Computed values

* α-Al2O3 (R-3c), Ge on Al's site, net spin 1 μB at charge 0 and 0 μB at charge -1: HISS (remark: one charge is never the lowest (negative U); such barriers missed their lab check, and real ones can be far lower) height of the crossing point above the initial-state minimum in the configuration coordinate diagram, electron capture at q = 0 0.33 eV, Marcus barrier for electron capture in charge state 0 0.36 eV, non-radiative hole-capture barrier by Marcus theory, starting from charge state -1 2.16 eV
* CrSi₂ (P6₂22), C40 phase, under uniaxial tensile stress along [21̄1̄0]: PBEsol (remark: not checked against measurements) engineering strain at the peak of the tensile stress–strain curve 17.5 %
* clean RuAl(110), ordered monolayer of the thiol C18H38S (R-SH → RS* + ½ H2, R = octadecyl), coverage 3.99 molecules nm⁻², 1 per surface cell: BEEF-vdW on rev-vdW-DF2 geometries (remark: not checked against measurements; r2SCAN+rVV10's magnetism here may be an artefact) energy change per molecule on reaction of the gas with the uncoated surface (negative if energy is released) -2.94 eV, work function of the bare surface 4.91 eV
* TaI₅ adsorbed on Si-terminated TaSi₂(101̄2) with 11.8 × 10¹⁴ atoms/cm² of predeposited Si, surface cell area 1.53 nm²: r2SCAN+rVV10//rev-vdW-DF2 (remark: the same calculation in rev-vdW-DF2 missed its lab check on clean surfaces; an adsorbed state may be short-lived) E_ad (negative = bound) -2.45 eV
* hydroxylated (101) face of α-cristobalite SiO₂ with 4.9 OH nm⁻² present as single silanols, band of the Si-O stretch of OH bonded to Si (mixed with the motion of the slab's own bonds; 2 modes per cell) at the reacting site before the step O-HfI3* + NH3 → O-HfI2(NH2)* + HI (earlier: HfI4 binds at O-H and loses I as HI), cell area 1.6 nm²: PBEsol mean bond length ⟨r⟩ of the stretching bonds 1.625 Å
* amorphous oxide of Ga and Zn in the atomic ratio 1:1, Zn atom (bonded to 6 O; to 5 O without the defect; 2.80 Å from the defect) at interstitial H (charge -1; as a hydroxyl; nearest metals Zn at 2.4 Å, Zn at 2.5 Å, Ga at 2.6 Å, Ga at 2.7 Å and Zn at 2.7 Å): r2SCAN (remark: not checked against measurements; a learned potential made the glass; metals trap two of the electrons; includes a lasting rearrangement of the glass; without the cell's charged background, about 0.2 eV higher per unit of positive charge; with the core hole its sign may differ) initial-state Zn 1s binding energy relative to the average for zinc in the defect-free film -0.54 eV, change in the atom's initial-state Zn 1s binding energy on introducing the defect -0.25 eV
* amorphous indium gallium zinc oxide with an atomic ratio of In:Ga:Zn = 1:3:2, Ga atom (with a share of the trapped electrons; neighbours O at 1.95, 1.95 and 1.98 Å; nearest metal Zn at 2.56 Å; 1.46 Å from the defect) at an O vacancy with one H 2.6 Å away (charge -1; as H on metal; the missing O was bonded to 1 Ga and 3 Zn; the metals nearest to the vacant site are Ga at 1.5 Å, Zn at 1.7 Å, Zn at 1.8 Å, Zn at 3.0 Å and Ga at 3.3 Å): r2SCAN (remark: such values missed their lab check; a learned potential made the glass; metals trap two of the electrons, and in HSE06 such forms are almost never as stable as charge +1) ⁷¹Ga C_Q 17.6 MHz, quadrupole asymmetry parameter η 0.72
* layered hexagonal (held flat) AlN with Ca on 8.33% of the cation sites and Hf on 8.33% of the cation sites, clamped to the wurtzite phase's (0001) plane at +3% biaxial strain, one quasi-random Al40Ca4Hf4N48 cell: r2SCAN+rVV10 V per cation 20.70 Å³, c/a lattice parameter ratio 1.331, mean in-plane stress (tensile positive) -10.7 GPa